DFT results

| crystal | case | theory | remark | result |
|---|---|---|---|---|
| amorphous HfO2 surface with an OH density of 6.7 nm⁻² | HfCl4 adsorbed on a full inhibitor layer of 1,2,4-triazole (bound by triazole + OH* → C2H2N3* + H2O; 4.2 per nm²), 1.19 nm² cell | r2SCAN+rVV10 | one patch of a glass that a learned potential made | nearest-neighbor distance from the molecule's Hf to inhibitor N 2.35 Å; height of the precursor Hf atom above the topmost heavy atom of the undisturbed layer 1.2 Å; q_Bader of the adsorbed molecule -0.06 e |
| clean W(110) | reaction LaCp3 → C15H14La* + H* (by C-H scission; LaCp3 = tris(cyclopentadienyl)lanthanum) at a full inhibitor layer of aniline (bound by aniline → C6H6N* + ½ H2; 2.7 per nm²), less one molecule per cell,, 1.48 nm² cell, gas at 10 Pa | transition-state theory on r2SCAN+rVV10 | not checked against measurements; with estimated vibrations | activation energy of the reaction from the adsorbed state, from the local Arrhenius slope at 250 °C 0.49 eV; log10 of the frequency factor for reaction of the adsorbed molecule in s⁻¹ at 250 °C 13.1; decadic logarithm of the rate coefficient in s⁻¹ for reaction out of the adsorbed state at 250 °C 8.4; log10(k_−1/s⁻¹) for the reverse step at 250 °C 3.3; log10 of the reaction probability at 250 °C 0.0 |
| Si-H-terminated α-cristobalite SiO2(101) (4.9 groups/nm²) | reaction Ru(PhEt)(Et-chd) → RuC16H22(H)* (in which its Ru-C bond parts, with what it took from the surface in brackets; Ru(PhEt)(Et-chd) = (1-ethyl-1,4-cyclohexadiene)(ethylbenzene)ruthenium), 1.63 nm² cell | r2SCAN+rVV10 | - | Bader charge of the reacting Si atom at the transition state 3.23 e; Bader charge of the reacting H atom at the transition state -0.71 e; Bader charge of the reacting Ru atom at the transition state 0.52 e |
| (111) face of TiN with a complete NH adlayer in the bulk-continuation nitrogen sites | bis(cyclopentadienyl)ruthenium adsorbed, 0.93 nm² cell | RPBE//r2SCAN+rVV10 | not checked against measurements | E_ads of the molecule (negative = bound) 0.33 eV |
| Ru(0001) with a (2×2) overlayer of 0.25 ML O in hcp hollow sites | reaction MoCl5 → MoCl4* + Cl* at a full inhibitor layer of aniline (bound by aniline → C6H6N* + ½ H2; 4.0 per nm²), 1.76 nm² cell, gas at 10 Pa | transition-state theory on r2SCAN+rVV10 | not checked against measurements; each molecule is taken to wait as the bound ion; from a constrained structure, not a true saddle; the adsorbed precursor is ionized, so this holds only at about one per cell; the top may be a constrained point on the way into the layer; with estimated vibrations | activation energy of the reaction from the adsorbed state, from the local Arrhenius slope at 400 °C 0.68 eV; log10 of the frequency factor for reaction of the adsorbed molecule in s⁻¹ at 400 °C 12.0; decadic logarithm of the rate coefficient in s⁻¹ for reaction out of the adsorbed state at 400 °C 6.9; log10 of the forward turnover frequency in s⁻¹ at 400 °C, neglecting the reverse reaction 4.1 |
| a-Si3N4 slab terminated by NH2 (4.3 nm⁻²) and NH (4.3 nm⁻²) | reaction N-H* + Co(iPr-amd)2 → N-Co(iPr-amd)* + HiPr-amd (Co(iPr-amd)2 = bis(N,N'-diisopropylacetamidinato)cobalt), 2.33 nm² cell | rev-vdW-DF2//r2SCAN+rVV10 | not checked against measurements; its edge-sharing tetrahedra may be unusually reactive; one patch of a glass that a learned potential made; the slab has a lower form | energy of the adsorbed products relative to the separated reactants -0.99 eV; reaction energy between isolated reactants and isolated products -0.04 eV; ΔE_rxn (separated reactants → separated products, surface annealed) -0.17 eV; energy of desorption of the volatile product 0.95 eV |
| disordered RuO2 layer on Ru(0001), with 3.8 OH per nm² (a model of ruthenium's native oxide) | H2 adsorbed on a full inhibitor layer of bis(dimethylamino)dimethylsilane (bound by SiMe2(NMe2)2 + H* → SiC4H12N* + C2H7N; 1.9 per nm²), 1.57 nm² cell, gas at 10 Pa | transition-state theory on optB88-vdW//r2SCAN+rVV10 | r2SCAN+rVV10 missed its lab check on layers' densities and losses; its electronic state is in doubt; one patch of a glass that a learned potential made; the reference surface relaxed to a lower form | common logarithm of the fraction of sites occupied by the intact molecule at equilibrium at 250 °C, disregarding reactions -7.9 |